Simulation summary

clean Cu(111) surface, reaction [C2H4S2]H* + Ru(EtCp)2 → [C2H4S2]Ru(EtCp)* + EtCpH (Ru(EtCp)2 = bis(ethylcyclopentadienyl)ruthenium) at a full inhibitor layer of 1,2-ethanedithiol (bound by ethanedithiol → C2H5S2* + ½ H2; 6.1 per nm²), 1.48 nm² of surface per supercell
functional: rev-vdW-DF2//r2SCAN+rVV10
remark: not checked against measurements
transition-state energy relative to the separated reactants: 1.04 eV
ΔE‡ (from the adsorbed state): 1.69 eV
final-state energy with products adsorbed, relative to reactants at infinite separation: -0.13 eV
net reaction energy with reactants and products at infinite separation: 1.22 eV

amorphous SiO₂ with 4.1 OH per 100 Å² of surface, reaction O-H* + Al(iBu)3 → O-Al(iBu)2* + isobutane (Al(iBu)3 = triisobutylaluminium) at a full inhibitor layer of (dimethylamino)trimethylsilane (bound by SiMe3(NMe2) + H* → SiC3H9* + C2H7N; 2.8 per nm²), less one molecule per cell,, 1.45 nm² of surface per supercell
functional: r2SCAN+rVV10
remark: not checked against measurements; one patch of a glass that a learned potential made; the slab has a lower form
transition-state energy relative to the separated reactants: -0.42 eV
ΔE‡ (from the adsorbed state): 0.66 eV
ΔE‡ shift of the TS level by the inhibitor (inhibited − uninhibited, best site on each): 0.70 eV
final-state energy with products adsorbed, relative to reactants at infinite separation: -2.84 eV
net reaction energy with reactants and products at infinite separation: -2.45 eV

W(110), with half a layer of O in threefold hollows (2×1), reaction [C4H9S]* + HfCl4 → Cl* + [C4H9S]HfCl3 at a full inhibitor layer of butanethiol (bound by BuSH → C4H9S* + ½ H2; 5.3 per nm²), 1.70 nm² cell
functional: optB88-vdW//r2SCAN+rVV10
remark: not checked against measurements; from a constrained structure, not a true saddle
transition-state energy relative to the separated reactants: 3.43 eV
ΔE‡ (from the adsorbed state): 3.93 eV

clean TiN (100) facet, reaction [C4H9S]* + WF6 → F* + [C4H9S]WF5 at a full inhibitor layer of butanethiol (bound by BuSH → C4H9S* + ½ H2; 5.6 per nm²), less one molecule per cell,, 1.78 nm² of surface per supercell
functional: r2SCAN+rVV10
remark: not checked against measurements; the reference layer relaxed to a lower form; the top may be a constrained point on the way into the layer
transition-state energy relative to the separated reactants: 0.03 eV

hexagonal La₂O₃(0001) surface with a hydroxyl density of 10.0 OH/nm², reaction O-H* + HfCl4 → O-HfCl3* + HCl at a full inhibitor layer of aniline (bound by aniline + OH* → C6H6N* + H2O; 3.3 per nm²), less one molecule per cell,, 1.20 nm² of surface per supercell
functional: HSE06-D3(BJ)//r2SCAN+rVV10
remark: not checked against measurements; from a constrained structure, not a true saddle; the slab has a lower form; the surface has many forms, and lower ones may exist; the true top may be higher
transition-state energy relative to the separated reactants: -1.40 eV
ΔE‡ (from the adsorbed state): 0.56 eV
ΔE‡ shift of the TS level by the inhibitor (inhibited − uninhibited, best site on each): 1.34 eV

amorphous HfO₂ with 6.7 OH per 100 Å² of surface, reaction O-H* + LaCp3 → O-La(C5H5)2* + CpH (LaCp3 = tris(cyclopentadienyl)lanthanum) at a full inhibitor layer of aniline (bound by aniline + OH* → C6H6N* + H2O; 4.2 per nm²), less one molecule per cell,, 1.19 nm² of surface per supercell
functional: rev-vdW-DF2//r2SCAN+rVV10
remark: not checked against measurements; a surface atom is drawn up, over an unknown barrier; an unconfirmed saddle; one patch of a glass that a learned potential made
transition-state energy relative to the separated reactants: 1.05 eV
ΔE‡ (from the adsorbed state): 1.98 eV
ΔE‡ shift of the TS level by the inhibitor (inhibited − uninhibited, best site on each): 1.92 eV

Si(100)-(2×1) surface with one NH₂ and one H per dimer and all NH₂ groups aligned on one side of the row, reaction N-H* + RuO4 → N-RuO3(OH)*, 1.18 nm² of surface per supercell
functional: r2SCAN+rVV10
remark: this method missed its lab check on barriers
transition-state energy relative to the separated reactants: 0.30 eV

clean Ru(0001) surface, reaction Hf(NMe2)4 → C8H23HfN4* + H* (by C-H scission; Hf(NMe2)4 = tetrakis(dimethylamido)hafnium) at a full inhibitor layer of 1,2-ethanedithiol (bound by ethanedithiol → C2H5S2* + ½ H2; 3.2 per nm²), less one molecule per cell,, 1.57 nm² of surface per supercell
functional: r2SCAN+rVV10
remark: not checked against measurements
transition-state energy relative to the separated reactants: -0.28 eV
ΔE‡ (from the adsorbed state): 0.86 eV
ΔE‡ shift of the TS level by the inhibitor (inhibited − uninhibited, best site on each): 3.29 eV
final-state energy with products adsorbed, relative to reactants at infinite separation: -1.20 eV